DFT results

Ag2CuAl (P2/m) by MS-B86bl → density of electronic states g(E) within roughly 0.4 eV on either side of the Fermi level 0.285 states/eV per atom
D022 tantalum trialuminide, lead-on-aluminum substitution (PbAl) (site 1 of 2), 1 in 27 by HSE → density of electronic states g(E) within roughly 0.4 eV on either side of the Fermi level 0.141 states/eV per atom
Ti6SiC2 (P-6, No. 174) by revTPSS → density of electronic states g(E) within roughly 0.4 eV on either side of the Fermi level 0.630 states/eV per atom
CoZr5Sb3 (P63/mcm, No. 193), iridium-on-cobalt substitution (IrCo), 1 in 4 by r²SCAN → density of electronic states g(E) within roughly 0.4 eV on either side of the Fermi level 0.648 states/eV per atom